Computed values

LiBaRh₂As₂ in #164 by r2SCAN -> Ba 5d partial density of states at the Fermi level per eV per Ba atom 0.47, Rh 4d partial density of states at the Fermi level per eV per Rh atom 0.57, As 4s partial density of states at the Fermi level per eV per As atom 0.034, As 4p partial density of states at the Fermi level per eV per As atom 0.36
CsHoHgTe₃ in #63 by r²SCAN+rVV10 -> electron band mass 0.37 mₑ
LiInPaBr₆ in #163 by r²SCAN+rVV10 -> net magnetization 0.038 T
Ba₃Si₄ in #71 by r2SCAN -> worst-axis resistivity scaling figure of merit ρ_0 × λ 55.3 ×10⁻¹⁶ Ω m²
KClF₆ in #148 by r2SCAN -> E_g (r2SCAN, no SOC) 3.57 eV
thiospinel CuV₂S₄ by r2SCAN -> logarithmic volume derivative of the magnetic moment 0.96, B 102 GPa
K₅La₄Si₄O₁₆F in #82 by r2SCAN -> modulus of rigidity (G) 40.1 GPa, Young's modulus 105 GPa, Poisson's ratio σ 0.31, density 4.36 g/cm3, B 91.9 GPa, universal anisotropy index A^U 0.29
RbLiZrSe₃ in #11 by r²SCAN+SOC -> valence-band spin-splitting energy 0.00 meV, coefficient α of the SOC-induced valence-band spin splitting 0.00 eV Å, conduction band spin-splitting energy 0.00 meV, conduction-band spin-splitting coefficient α 0.00 eV Å
Zr₂Mn₃Ga in #194 by r2SCAN -> average partial charge on zirconium by Bader partitioning 1.14 e, average partial charge on manganese by Bader partitioning -0.41 e, average partial charge on gallium by Bader partitioning -1.05 e
C4H6O3 in P21/c by r²SCAN+rVV10 -> ΔH_f -0.51 eV atom⁻¹
V₂NiGa in #71 by r2SCAN -> ΔH_f -0.30 eV atom⁻¹
LiAgIn₂S₄ in #82 by r²SCAN shifted to the HSE06 gap -> long-wavelength refractive index 2.29, high-frequency dielectric constant 5.27, index of refraction at 589 nm 2.47, long-wavelength birefringence 0.010, Δn at 589 nm 0.011, direct absorption edge (α = 1 μm⁻¹) 2.39 eV
Mn4FeO8 in C2/m by r²SCAN+U -> stiffness coefficient c44 22.8 GPa, stiffness coefficient c55 35.3 GPa, stiffness coefficient c66 92.9 GPa, stiffness coefficient c15 4.8 GPa, stiffness coefficient c25 3.5 GPa, stiffness coefficient c35 12.9 GPa
C13H9Cu2IN4 in P21/m by r²SCAN+rVV10 shifted to the HSE06 gap -> theoretical blueshift of the absorption onset from the bandgap 0.19 eV, direct absorption edge (α = 10 μm⁻¹) 2.84 eV, absorption coefficient at 589 nm from direct transitions 0.00 per μm, maximum theoretical PV efficiency for a 0.5-micrometer-thick absorber (direct absorption only) 10.2 %
VFe₄Ge in #12 by r2SCAN -> V magnetic moment -1.36 μB, Ge magnetic moment -0.05 μB
Ba₈MgGa₂ in #44 by r2SCAN -> worst-axis resistivity scaling figure of merit ρ_0 × λ 95.6 ×10⁻¹⁶ Ω m², current spin polarization 52 %